DFT results

Q: What does PBEsol give for Al3Sn (space group I4/mmm)?
A: The volume is 19 A^3/atom.